Computed values

- CeNp3O8 in Cmmm: r2SCAN largest atomic moment 2.66 μB, magnetisation 0.66 T, lead of parallel spins over the best other order 7 meV per magnetic atom
- GdMo5O8 in P21/c: r2SCAN (remark: the magnetic order is undecided) largest atomic moment 6.86 μB, magnetisation 0.00 T, lead of parallel spins over the best other order -2 meV per magnetic atom